| crystal | case | theory | remark | reaction energy for separately adsorbed reactants and products [eV] |
|---|---|---|---|---|
| the reaction SiH2* → SiH* + H* on Mo(110) | - | optB88-vdW//rev-vdW-DF2 | not checked against measurements | -0.39 |
| reaction Ni(tmeda)(C2H4)Cl* → Ni(tmeda)Cl* + C2H4* on Al/Ni-terminated NiAl(110) | tmeda: tetramethylethylenediamine | optB88-vdW//rev-vdW-DF2 | this method puts whole depositions too far uphill; a bond is so stretched that an adsorbate may be little more than its pieces | -0.28 |
| the reaction cyclo[C(C(CH3)2)CHCHC(CH3)(O)CHCH]* → cyclo[C(C(CH2)(CH3))CHCHC(CH3)(O)CHCH]* + H* on Ru(10-11) | - | rev-vdW-DF2 | not checked against measurements | -0.52 |